Calculated properties

Formula & Space group & System & Theory & Remark & Result \\
\hline
trigonal silicon(IV) oxide & P3_121, No. 152 & α-quartz type, equibiaxial tensile strain in the (0001) plane, relaxed along the plane normal & r2SCAN & - & out-of-plane strain at 6.2% biaxial strain -1.7 %; out-of-plane strain at 6.5% biaxial strain -2.0 %; out-of-plane strain at 7% biaxial strain -2.7 %; out-of-plane strain at 8% biaxial strain -4.0 %; out-of-plane strain at 10% biaxial strain -6.6 %; out-of-plane strain at 12% biaxial strain -9.4 % \\
cubic ruthenium monoaluminide & Pm-3m, No. 221 & biaxial tension, ε_xx = ε_yy, σ_zz = 0, z ⊥ (100) & r2SCAN & run without spin, though a magnetic state lies lower at the highest stress & out-of-plane strain at 0.8% biaxial strain -0.7 %; out-of-plane strain at 2% biaxial strain -1.7 %; out-of-plane strain at 4% biaxial strain -3.2 %; out-of-plane strain at 6% biaxial strain -4.4 %; out-of-plane strain at 8% biaxial strain -5.5 %; out-of-plane strain at 10% biaxial strain -6.5 % \\